Simulation summary

r²SCAN with the RPA's correction gives Ni3Ge2 (R-3m) a mean formation energy of a set of vacancies (RPA-corrected) of 1.14 eV.
r²SCAN with the RPA's correction gives Ag2CuMg (#139) a mean formation energy of a set of vacancies (RPA-corrected) of 0.92 eV.
r²SCAN with the RPA's correction predicts that Pd2Bi (I4/mmm) has a mean formation energy of a set of vacancies (RPA-corrected) of 1.20 eV.
r²SCAN with the RPA's correction predicts that CoScSi (#129) has a mean formation energy of a set of vacancies (RPA-corrected) of 2.40 eV.
r²SCAN with the RPA's correction predicts that AlMn2V (#225) has a mean formation energy of a set of vacancies (RPA-corrected) of 2.11 eV.
r²SCAN with the RPA's correction gives Pd5Sr (#191) a mean formation energy of a set of vacancies (RPA-corrected) of 1.37 eV.
r²SCAN with the RPA's correction predicts that MnPtSb (F-43m) has a mean formation energy of a set of vacancies (RPA-corrected) of 1.82 eV.
r²SCAN with the RPA's correction gives CdPd3 (#139) a mean formation energy of a set of vacancies (RPA-corrected) of 1.43 eV.